K₂MgI₄ in I4/mmm was studied in ωB97X, where its computed band gap E_g equals 7.94 eV.

RbNaMg₂P₂ in P4mm was studied in DFT-PBEsol, where its effective mass of electrons equals 0.19 m0.

NaGaAs in C2/m (at 3 GPa) was studied in PET-MAD-S 1.6 (machine-learned potential), where its cell volume per atom equals 21.5 Å³/atom.

WHfMoO6 in P1 was studied in DFT-HSE06 (remark: not the ground state), where its E_form equals -2.04 eV atom⁻¹.

wurtzite AlN in P63mc (-1.6% biaxial strain in the (11-20) plane) was studied in DFT (LDA), where its energy relative to the unstrained structure equals 6.687 meV atom⁻¹ and its ⟨σ_∥⟩ (tension positive) equals -6.574 GPa.

BaBiAsB₂O₇ in R3 was studied in DFT (LDA) (remark: doubtful: it includes the strain energy of another functional's geometry), where its E_form equals -2.41 eV atom⁻¹.

NbRu2Al in Fm-3m was studied in AM05, where its computed band gap E_g equals 0.00 eV.

Within DFT-HSE06, HfRhNiCu in Pmmm (ε_biax = +0.8% in the (001) plane) (remark: without LO-TO splitting) is found to have a highest-frequency Γ mode without LO–TO splitting of 238 cm-1.

Within HSEsol, Co3Ga2B2 in Cmmm (on the lattice of Co3Al2B2) is found to have a DOS within ~0.2 eV of E_F of 0.349 states/eV per atom.

Zr₃V₂Zn in P4/mmm (constrained to the Zr₃Ti₂Zn lattice) was studied in DFT-HSE06, where its softest optical mode frequency at q = 0 (negative if unstable) equals -46.64 cm-1.

Within DFT-PBEsol, Rb₂In₂PbSn in P4mm (shear strain of +1.8% between the [001] and [110] directions) (remark: without LO-TO splitting) is found to have a highest-frequency Γ mode without LO–TO splitting of 135 cm-1.

CuAgZnSiSTe3 in P1 was studied in AM05, where its computed minimum direct band gap equals 0.370 eV.

Within DFT-PBEsol, NaScS2 in P-3m1 (remark: without LO-TO splitting) is found to have a highest-frequency Γ mode without LO–TO splitting of 356 cm-1.

BaSrPt₂Ga₂Sn₄ in Amm2 was studied in DFT-HSE06, where its speed of sound (longitudinal, polycrystalline) equals 3.632 km s⁻¹, its shear sound speed (polycrystalline) equals 1.939 km s⁻¹ and its Debye temperature from elastic constants equals 221.5 K.

TiRhPtIn in I4̄m2 was studied in DFT-PBEsol, where its bulk modulus B_0 equals 200 GPa.

Within MS0, Ga₄P₂BiSb in P4̄m2 is found to have an E_form of -0.14 eV atom⁻¹.

Al4NAs2P in P3m1 was studied in PET-MAD-S 1.6 (machine-learned potential), where its cell volume per atom equals 18.9 Å³/atom.

Within DFT (LDA), NaHgSbTe₄ in I4̄ (remark: without LO-TO splitting) is found to have a highest-frequency Γ mode without LO–TO splitting of 180 cm-1.

Within DFT-PBEsol, Sc3Cu2Zn3 in P-62m (on the lattice of Sc3Pd2Zn3) is found to have a DOS within ~0.2 eV of E_F of 0.894 states/eV per atom.

WV₂Si₆ in C222 was studied in mBEEF, where its E_form equals -0.34 eV atom⁻¹.

Within DFT-r2SCAN, CsMgAgO₂ in Cmme is found to have a hole eff. mass (directional harmonic avg.) of 0.710 m0.

Within HSE06+D3(BJ), HfZrSSe3 in P1 is found to have a computed band gap E_g of 1.18 eV.

Within r2SCAN+D3(BJ), Sr₅CaAg₄Zn₂ in C2/m is found to have a cell volume per atom of 27.9 Å³/atom.

Cs₂SrRuO₆ in Fm3̄m was studied in DFT-PBEsol (remark: without LO-TO splitting), where its highest-frequency Γ mode without LO–TO splitting equals 756 cm-1.